## Ru (P63/mmc), Mn-H pair (Mn on Ru's site and interstitial H), 96-site supercell, 3.55 Å apart, sharing 2 host neighbours, H beside 6 Ru
PBEsol on rescaled r2SCAN geometries results
remark: not checked against measurements; the functionals find different magnetic states
binding energy (positive for attraction): 0.007 eV

## Cu (Fm-3m), Ni-N pair (Ni on Cu's site and interstitial N), 108-site supercell, 1.80 Å apart, sharing 4 host neighbours, N beside 5 Cu
PBEsol on rescaled r2SCAN geometries results
remark: not checked against measurements
binding energy (positive for attraction): 0.355 eV

## Mo (Im3̄m), interstitial B paired with interstitial H, 108-site supercell, 2.51 Å apart, sharing 2 host neighbours, B beside 6 Mo, H beside 4 Mo
PBEsol on rescaled r2SCAN geometries results
remark: not checked against measurements
binding energy (positive for attraction): 0.072 eV